Simulation summary

- Au2CaSr3O4Cl2 in No. 6: HSE06 average nearest-neighbor distance around Ca (CN = 3) 2.279 Å, average nearest-neighbor distance around Sr (CN = 3) 2.397 Å